{"compound": "Fe3GeMn2", "space_group": "I4_1/amd, #141", "method": "r²SCAN, for the best-conducting or the mean polarisation", "remark": "above a zero of ε1 at 3.67 eV that is too damped to count", "ħω_p of the lowest plasmon (most conductive polarisation or polarisation average) [eV]": 17.85}
{"compound": "Hf6O", "space_group": "R-3, #148", "method": "r²SCAN, for the best-conducting or the mean polarisation", "remark": "above a zero of ε1 at 0.22 eV that is too damped to count", "ħω_p of the lowest plasmon (most conductive polarisation or polarisation average) [eV]": 16.20}
{"compound": "FeTa6W5", "space_group": "Immm, #71", "method": "r²SCAN, for the best-conducting or the mean polarisation", "remark": "above a zero of ε1 at 2.26 eV that is too damped to count", "ħω_p of the lowest plasmon (most conductive polarisation or polarisation average) [eV]": 23.91}
{"compound": "Ho3SnN", "space_group": "Pm-3m", "method": "r²SCAN, for the best-conducting or the mean polarisation", "ħω_p of the lowest plasmon (most conductive polarisation or polarisation average) [eV]": 0.87}
{"compound": "CuTe4V2", "space_group": "C2/m, #12", "method": "r²SCAN, for the best-conducting or the mean polarisation", "remark": "above a zero of ε1 at 0.68 eV that is too damped to count", "ħω_p of the lowest plasmon (most conductive polarisation or polarisation average) [eV]": 17.74}
{"compound": "HfIrTi", "space_group": "I4mm, #107", "method": "r²SCAN, for the best-conducting or the mean polarisation", "remark": "above a zero of ε1 at 0.47 eV that is too damped to count", "ħω_p of the lowest plasmon (most conductive polarisation or polarisation average) [eV]": 14.99}
{"compound": "Cu7Ga", "space_group": "Fm-3m, #225", "method": "r²SCAN, for the best-conducting or the mean polarisation", "ħω_p of the lowest plasmon (most conductive polarisation or polarisation average) [eV]": 11.06}
{"compound": "Al4RhSr", "space_group": "Pmma, #51", "method": "r²SCAN+rVV10, for the best-conducting or the mean polarisation", "remark": "above a zero of ε1 at 1.09 eV that is too damped to count", "ħω_p of the lowest plasmon (most conductive polarisation or polarisation average) [eV]": 14.24}
{"compound": "CSi3Y5", "space_group": "P6_3/mcm, #193", "method": "r²SCAN, for the best-conducting or the mean polarisation", "remark": "above a zero of ε1 at 0.74 eV that is too damped to count", "ħω_p of the lowest plasmon (most conductive polarisation or polarisation average) [eV]": 14.55}
{"compound": "AlC3La3", "space_group": "Pmma, #51", "method": "r²SCAN, for the best-conducting or the mean polarisation", "remark": "above a zero of ε1 at 0.83 eV that is too damped to count", "ħω_p of the lowest plasmon (most conductive polarisation or polarisation average) [eV]": 11.16}
{"compound": "Ca4Cd3Pb", "space_group": "I4/mmm, #139", "method": "r²SCAN, for the best-conducting or the mean polarisation", "ħω_p of the lowest plasmon (most conductive polarisation or polarisation average) [eV]": 9.96}
{"compound": "alpha-CrO4Sr2", "method": "r²SCAN, for the best-conducting or the mean polarisation", "ħω_p of the lowest plasmon (most conductive polarisation or polarisation average) [eV]": 0.83}
{"compound": "CrGa2", "space_group": "C2/c", "system": "wavelength: 633, thickness: 10", "method": "r²SCAN, for the best-conducting or the mean polarisation", "remark": "above a zero of ε1 at 0.88 eV that is too damped to count", "ħω_p of the lowest plasmon (most conductive polarisation or polarisation average) [eV]": 15.12}
{"compound": "PRhSc", "space_group": "Pnma, #62", "method": "r²SCAN+rVV10, for the best-conducting or the mean polarisation", "remark": "above a zero of ε1 at 0.79 eV that is too damped to count", "ħω_p of the lowest plasmon (most conductive polarisation or polarisation average) [eV]": 19.77}
{"compound": "In4IrSr", "space_group": "Pmma, #51", "method": "r²SCAN, for the best-conducting or the mean polarisation", "remark": "above a zero of ε1 at 0.78 eV that is too damped to count", "ħω_p of the lowest plasmon (most conductive polarisation or polarisation average) [eV]": 12.27}
{"compound": "NTi2Zr", "space_group": "P6_3/mmc, #194", "method": "r²SCAN, for the best-conducting or the mean polarisation", "remark": "above a zero of ε1 at 0.72 eV that is too damped to count", "ħω_p of the lowest plasmon (most conductive polarisation or polarisation average) [eV]": 16.12}
{"compound": "MgN5Zr4", "space_group": "I4/m, #87", "method": "r²SCAN, for the best-conducting or the mean polarisation", "ħω_p of the lowest plasmon (most conductive polarisation or polarisation average) [eV]": 2.78}
{"compound": "Hg2Sr5", "space_group": "C2/c, #15", "method": "r²SCAN, for the best-conducting or the mean polarisation", "ħω_p of the lowest plasmon (most conductive polarisation or polarisation average) [eV]": 4.11}
{"compound": "AlCu4", "space_group": "P2_13, #198", "method": "r²SCAN, for the best-conducting or the mean polarisation", "ħω_p of the lowest plasmon (most conductive polarisation or polarisation average) [eV]": 15.38}
{"compound": "HfN3Ti2", "space_group": "Immm, #71", "method": "r²SCAN, for the best-conducting or the mean polarisation", "ħω_p of the lowest plasmon (most conductive polarisation or polarisation average) [eV]": 2.78}
{"compound": "L21 MgNi2Sb", "method": "r²SCAN, for the best-conducting or the mean polarisation", "ħω_p of the lowest plasmon (most conductive polarisation or polarisation average) [eV]": 1.29}
{"compound": "BiLaSn", "space_group": "Cmcm, #63", "method": "r²SCAN+rVV10, for the best-conducting or the mean polarisation", "remark": "above a zero of ε1 at 2.38 eV that is too damped to count", "ħω_p of the lowest plasmon (most conductive polarisation or polarisation average) [eV]": 13.19}
{"compound": "LiPtGe", "space_group": "P63/mmc", "method": "r²SCAN, for the best-conducting or the mean polarisation", "remark": "above a zero of ε1 at 4.34 eV that is too damped to count", "ħω_p of the lowest plasmon (most conductive polarisation or polarisation average) [eV]": 17.85}
{"compound": "La3LiSe4", "space_group": "Pm-3m, #221", "method": "r²SCAN+rVV10, for the best-conducting or the mean polarisation", "remark": "above a zero of ε1 at 1.63 eV that is too damped to count", "ħω_p of the lowest plasmon (most conductive polarisation or polarisation average) [eV]": 10.78}